Calculated properties

compound & case & theory & remark & ionisation energy [eV] \\
\hline
GeO & free-standing 2D crystal & DFT (LDA) & - & 5.67 \\
Al4TeSe2S & sheet & HSE06@PBE & doubtful & 5.88 \\